DFT results

Compound	Case	Theory	Remark	Effective CN of O	Mean bond length around O [Å]
P42/nmc tetragonal ZrO2:(La,F), La on 12.5% of cation sites, F on 6.25% of anion sites	stress-free, Zr28La4O60F4 SQS supercell, one configuration	r²SCAN+rVV10	the tetragonal cell is distorted, and is tetragonal only on average	3.3	2.170
t-phase Hf0.5Zr0.5O2 (P42/nmc) with 12.5% Gd (cation-site basis) and 3.12% compensating O vacancies (O-site basis)	-2% biaxial strain relative to the polar phase's (001) plane, lowest-energy orientation for this phase, one Hf14Zr14Gd4O62 SQS cell	r²SCAN+rVV10	the tetragonal cell is distorted, and is tetragonal only on average; nearer to cubic than to tetragonal	3.5	2.155
zinc blende Zn0.67Mg0.33O doped with 8.33% Be on the cation sites	stress-free, Zn28Mg16Be4O48 SQS supercell, one configuration	r²SCAN+rVV10	-	3.8	1.924
Gd/Ta co-doped tetragonal HfO2 (P42/nmc) with 3.12% Gd and 3.12% Ta on the cation sites	stress-free, Hf30GdTaO64 SQS supercell, one configuration	r²SCAN+rVV10	-	3.2	2.133
wurtzite Al0.75Sc0.25N with O on 6.25% of the anion sites and compensating vacancies on 2.08% of the cation sites	(0001) film at -2% biaxial strain, one quasi-random Al35Sc12N45O3 cell	r²SCAN+rVV10	-	2.8	1.865
O-deficient, Al-doped monoclinic Hf0.5Zr0.5O2 (P21/c), 6.25% of cation sites holding Al and 1.56% of O sites empty for charge neutrality	-2% biaxial strain relative to the polar phase's (001) plane, lowest-energy orientation for this phase, one Hf15Zr15Al2O63 SQS cell	r²SCAN+rVV10	-	3.3	2.098
Ba,Nb-codoped polar orthorhombic ZrO2 (Pca2₁) with 3.12% Ba and 6.25% Nb on the cation sites	stress-free, Zr29Nb2BaO64 SQS supercell, one configuration	r²SCAN+rVV10	-	3.3	2.138
cerium-doped Hf0.5Zr0.5O2 in the polar Pca2_1 phase, Ce on 6.25% of cation sites	(001) thin film under +3% biaxial strain, one quasirandom Hf15Zr15Ce2O64 supercell	r²SCAN+rVV10	-	3.2	2.158